Calculated properties

amorphous ternary oxide containing gallium and zinc in a mole ratio of 1 to 2, O atom (bonded to 1 Ga and 2 Zn at 1.81 to 1.96 Å), melt-quench model no. 6, without defects by HSE06 on r2SCAN geometries (remark: such values missed their lab check; a learned potential made the glass) => ¹⁷O quadrupolar coupling constant C_Q 3.81 MHz
amorphous phase of In-Ga-Zn-O with 4:1:1 cation stoichiometry, O atom (bonded to 2 In and 1 Zn; 3.69 Å from the defect) at interstitial H (charge -1; as a hydroxyl; nearest metals In at 2.5 Å, In at 2.7 Å, In at 2.8 Å, In at 3.2 Å and In at 3.3 Å) by LAK on r2SCAN geometries (remark: such values missed their lab check; a learned potential made the glass; metals trap two of the electrons, and in HSE06 such forms are almost never as stable as charge +1; includes a lasting rearrangement of the glass; the sign means little, as η is near 1) => ¹⁷O quadrupolar coupling constant C_Q -4.42 MHz
glassy InGaZnO₄, O atom (neighbours Ga at 1.87 Å (which has 5 O), In at 1.99 Å (5 O), In at 2.17 Å (6 O); 2.56 Å from the defect) at an O vacancy (charge +2; the missing O was bonded to 2 In and 2 Ga; nearest metals In at 2.2 Å, Ga at 2.3 Å, Ga at 2.4 Å, In at 2.7 Å and Ga at 3.3 Å) by LAK on r2SCAN geometries (remark: such values missed their lab check; a learned potential made the glass) => ¹⁷O quadrupolar coupling constant C_Q 4.80 MHz, EFG asymmetry parameter η 0.88
amorphous In-Ga-Zn oxide (In:Ga:Zn = 3:1:1), O atom (bonded to 3 In and 1 Ga; 3.26 Å from the defect) at an O vacancy with one H 2.2 Å away (charge -1; as H on metal; the missing O was bonded to 2 In and 1 Zn; the metals nearest to the vacant site are In at 1.6 Å, Zn at 1.7 Å, In at 2.4 Å, Ga at 3.3 Å and In at 3.5 Å) by HSE06 on r2SCAN geometries (remark: such values missed their lab check; a learned potential made the glass; it may ionize in a larger cell; metals trap two of the electrons, and in HSE06 such forms are almost never as stable as charge +1) => ¹⁷O quadrupolar coupling constant C_Q -2.08 MHz
amorphous ternary oxide containing indium and gallium in a mole ratio of 1 to 5, O atom (bonded to 3 Ga; 3.66 Å from the defect) at interstitial H (charge -1; as a hydroxyl; nearest metals Ga at 2.6 Å, In at 2.7 Å, Ga at 2.8 Å, Ga at 3.1 Å and Ga at 3.2 Å) by LAK on r2SCAN geometries (remark: such values missed their lab check; a learned potential made the glass; metals trap two of the electrons, and in HSE06 such forms are almost never as stable as charge +1; includes a lasting rearrangement of the glass) => ¹⁷O quadrupolar coupling constant C_Q 5.21 MHz
amorphous ternary oxide containing indium and gallium in a mole ratio of 2 to 1, O atom (bonded to 2 In and 1 Ga; to 3 In and 1 Ga without the defect; 1.72 Å from the defect) at interstitial H (charge -1; as a hydroxyl; nearest metals Ga at 2.3 Å, In at 2.4 Å, In at 2.5 Å, In at 2.7 Å and In at 2.8 Å) by HSE06 on r2SCAN geometries (remark: such values missed their lab check; a learned potential made the glass; it may ionize in a larger cell; metals trap two of the electrons, and in HSE06 such forms are almost never as stable as charge +1) => ¹⁷O quadrupolar coupling constant C_Q 5.56 MHz
amorphous ternary oxide containing gallium and zinc in a mole ratio of 1 to 5, O atom (bonded to 1 Ga and 2 Zn; 2.98 Å from the defect) (the lower in coupling of 2 such) at interstitial H (charge -1; as H on metal; nearest metals Zn at 1.7 Å, Zn at 1.8 Å, Zn at 2.8 Å, Zn at 3.3 Å and Zn at 3.4 Å) by HSE06 on r2SCAN geometries (remark: such values missed their lab check; a learned potential made the glass; usually not the lowest form at this charge) => ¹⁷O quadrupolar coupling constant C_Q 4.65 MHz
amorphous ternary oxide containing indium and zinc in a mole ratio of 2 to 1, O atom (bonded to 2 In and 2 Zn; 3.41 Å from the defect) at an O vacancy (charge 0; the missing O was bonded to 3 In and 1 Zn; nearest metals In at 2.0 Å, In at 2.1 Å, In at 2.5 Å, Zn at 2.8 Å and In at 3.0 Å) by LAK on r2SCAN geometries (remark: such values missed their lab check; a learned potential made the glass; it may ionize in a larger cell; the sign means little, as η is near 1) => ¹⁷O quadrupolar coupling constant C_Q -2.28 MHz
amorphous In-Ga-Zn oxide (In:Ga:Zn = 2:1:2), O atom (bonded to 3 In and 1 Ga at 1.85 to 2.44 Å), defect-free, quenched sample 7 by r2SCAN (remark: such values missed their lab check; a learned potential made the glass) => ¹⁷O quadrupolar coupling constant C_Q 3.76 MHz, EFG asymmetry parameter η 0.10
amorphous In-Ga-Zn oxide (In:Ga:Zn = 1:2:1), O atom (neighbours Ga at 1.85 Å (which has 4 O), In at 2.12 Å (5 O), In at 2.12 Å (4 O); 3.14 Å from the defect) at an O vacancy holding one H (charge +1; as H on metal; the missing O was bonded to 2 In and 1 Ga; nearest metals Ga at 1.9 Å, In at 2.3 Å, In at 2.3 Å, Zn at 3.0 Å and In at 3.7 Å) by r2SCAN (remark: such values missed their lab check; a learned potential made the glass) => ¹⁷O quadrupolar coupling constant C_Q 6.33 MHz, EFG asymmetry parameter η 0.13
amorphous phase of In-Ga-Zn-O with 1:1:2 cation stoichiometry, O atom (bonded to 1 Ga and 3 Zn at 1.88 to 2.08 Å), melt-quench model no. 7, without defects by HSE06 on r2SCAN geometries (remark: such values missed their lab check; a learned potential made the glass) => ¹⁷O quadrupolar coupling constant C_Q -3.11 MHz
amorphous Ga-Zn oxide (Ga:Zn = 2:1), O atom (bonded to 3 Ga at 1.81 to 2.07 Å), defect-free, quenched sample 8 by r2SCAN (remark: such values missed their lab check; a learned potential made the glass; the sign means little, as η is near 1) => ¹⁷O quadrupolar coupling constant C_Q -5.44 MHz, EFG asymmetry parameter η 0.98
glassy Ga₂O₃, O atom (bonded to 3 Ga at 1.82 to 1.94 Å), melt-quench model no. 6, without defects by HSE06 on r2SCAN geometries (remark: such values missed their lab check; a learned potential made the glass) => ¹⁷O quadrupolar coupling constant C_Q 5.46 MHz
amorphous ternary oxide containing gallium and zinc in a mole ratio of 5 to 1, O atom (bonded to 3 Ga and 1 Zn; 3.96 Å from the defect) at interstitial H (charge -1; as a hydroxyl; nearest metals Zn at 2.3 Å, Ga at 2.3 Å, Ga at 2.4 Å, Ga at 2.7 Å and Ga at 3.0 Å) by r2SCAN (remark: such values missed their lab check; a learned potential made the glass; metals trap two of the electrons; includes a lasting rearrangement of the glass) => ¹⁷O quadrupolar coupling constant C_Q 2.86 MHz, EFG asymmetry parameter η 0.56
amorphous phase of In-Ga-Zn-O with 2:1:1 cation stoichiometry, O atom (bonded to 3 In; 3.84 Å from the defect) at interstitial H (charge -1; as a hydroxyl; nearest metals In at 2.4 Å, Ga at 2.5 Å, In at 2.8 Å, In at 2.8 Å and In at 3.2 Å) by LAK on r2SCAN geometries (remark: such values missed their lab check; a learned potential made the glass; it may ionize in a larger cell; metals trap two of the electrons, and in HSE06 such forms are almost never as stable as charge +1; includes a lasting rearrangement of the glass) => ¹⁷O quadrupolar coupling constant C_Q 3.42 MHz
amorphous In-Zn oxide (In:Zn = 5:1), O atom (neighbours Zn at 1.95 Å (which has 3 O), In at 2.08 Å (5 O), In at 2.11 Å (6 O), In at 2.34 Å (6 O); 2.98 Å from the defect) at interstitial H (charge -1; as H on metal; nearest metals Zn at 1.7 Å, In at 2.2 Å, In at 2.4 Å, Zn at 3.1 Å and In at 3.1 Å) by LAK on r2SCAN geometries (remark: such values missed their lab check; a learned potential made the glass; usually not the lowest form at this charge; includes a lasting rearrangement of the glass) => ¹⁷O quadrupolar coupling constant C_Q 1.57 MHz, EFG asymmetry parameter η 0.88
amorphous ternary oxide containing gallium and zinc in a mole ratio of 1 to 1, O atom (bonded to 2 Ga and 1 Zn; 3.77 Å from the defect) at an O vacancy holding two H (charge +2; as one H on metal and a hydroxyl; the missing O was bonded to 2 Ga and 1 Zn; nearest metals Ga at 1.5 Å, Zn at 2.4 Å, Ga at 2.5 Å, Zn at 3.1 Å and Zn at 3.3 Å) by LAK on r2SCAN geometries (remark: such values missed their lab check; a learned potential made the glass) => ¹⁷O quadrupolar coupling constant C_Q 4.44 MHz
amorphous ternary oxide containing indium and zinc in a mole ratio of 1 to 3, O atom (bonded to 2 In and 1 Zn; to 2 In and 2 Zn without the defect; 2.85 Å from the defect) at interstitial H (charge -1; as H on metal; nearest metals Zn at 1.6 Å, In at 1.9 Å, Zn at 2.4 Å, Zn at 3.1 Å and Zn at 3.4 Å) by HSE06 on r2SCAN geometries (remark: such values missed their lab check; a learned potential made the glass; usually not the lowest form at this charge) => ¹⁷O quadrupolar coupling constant C_Q 3.27 MHz
amorphous In-Zn oxide (In:Zn = 1:1), O atom (bonded to 2 In and 2 Zn; 3.08 Å from the defect) at an O vacancy (charge 0; the missing O was bonded to 1 In and 3 Zn; nearest metals In at 1.9 Å, Zn at 2.0 Å, Zn at 2.3 Å, Zn at 2.4 Å and In at 2.9 Å) by HSE06 on r2SCAN geometries (remark: such values missed their lab check; a learned potential made the glass; it may ionize in a larger cell) => ¹⁷O quadrupolar coupling constant C_Q 3.13 MHz
amorphous phase of In-Ga-Zn-O with 3:2:1 cation stoichiometry, O atom (bonded to 2 In and 2 Ga at 1.89 to 2.21 Å), melt-quench model no. 6, without defects by r2SCAN (remark: such values missed their lab check; a learned potential made the glass) => ¹⁷O quadrupolar coupling constant C_Q 2.12 MHz, EFG asymmetry parameter η 0.19
amorphous In-Ga-Zn oxide (In:Ga:Zn = 3:1:2), O atom (bonded to 3 In and 1 Zn; 3.64 Å from the defect) at an O vacancy (charge +2; the missing O was bonded to 1 In, 1 Ga and 1 Zn; nearest metals Zn at 1.8 Å, Ga at 2.0 Å, In at 2.6 Å, In at 3.3 Å and In at 3.4 Å) by r2SCAN (remark: such values missed their lab check; a learned potential made the glass; the structure isn't a minimum in HSE06) => ¹⁷O quadrupolar coupling constant C_Q 1.72 MHz, EFG asymmetry parameter η 0.63
amorphous ternary oxide containing indium and zinc in a mole ratio of 1 to 2, O atom (bonded to 1 In and 3 Zn at 1.96 to 2.13 Å), melt-quench model no. 7, without defects by r2SCAN (remark: such values missed their lab check; a learned potential made the glass) => ¹⁷O quadrupolar coupling constant C_Q 4.69 MHz, EFG asymmetry parameter η 0.15
amorphous In-Ga oxide (In:Ga = 1:2), O atom (bonded to 2 In and 1 Ga; to 2 In and 2 Ga without the defect; 3.59 Å from the defect) at interstitial H (charge +1; as a hydroxyl; nearest metals Ga at 2.4 Å, In at 2.8 Å, Ga at 2.8 Å, In at 3.0 Å and Ga at 3.1 Å) by r2SCAN (remark: such values missed their lab check; a learned potential made the glass) => ¹⁷O quadrupolar coupling constant C_Q 5.05 MHz, EFG asymmetry parameter η 0.66
amorphous In-Ga-Zn oxide (In:Ga:Zn = 2:3:1), O atom (bonded to 2 In and 1 Ga; 3.83 Å from the defect) at an O vacancy with one H 2.1 Å away (charge -1; as H on metal; the missing O was bonded to 1 In and 2 Ga; the metals nearest to the vacant site are Ga at 1.6 Å, Ga at 1.6 Å, In at 2.3 Å, Ga at 3.5 Å and Ga at 3.8 Å) by LAK on r2SCAN geometries (remark: such values missed their lab check; a learned potential made the glass; metals trap two of the electrons, and in HSE06 such forms are almost never as stable as charge +1) => ¹⁷O quadrupolar coupling constant C_Q 4.61 MHz